formula & space group & theory & remark & magnetization M [μ_B/atom] \\
\hline
LiYTl & P$\bar{6}$2m & r²SCAN & - & 0.0 \\
KMoO$_2$(AsO$_4$) & P$\bar{1}$ & r2SCAN+rVV10 & - & 0.0 \\
Ag2Te & Pn-3m & GGA-PBE & - & 0.0 \\
NaPrPt2 & Fm-3m & r²SCAN & 4f moments left out & 0.0 \\
KSb & P21/c & r²SCAN & - & 0.0 \\
TlAu$_2$I$_3$ & C2/m & r2SCAN+rVV10 & - & 0.0 \\
Ba3AsI3 & P21/m & r2SCAN+rVV10 & - & 0.0 \\
Suzuki-type Na$_6$MnCl$_8$ & - & r²SCAN & - & 0.0 \\
CrRh$_2$Te$_4$ & C2/m & GGA-PBE & - & 0.0 \\
CoSbTe & P2$_1$3 & r²SCAN & - & 0.0 \\
Ba$_2$CuV$_2$O$_8$ & C2/m & r2SCAN+U & the magnetic order is undecided & 0.0 \\
CaMnGe & P4/nmm & r²SCAN & - & 0.0 \\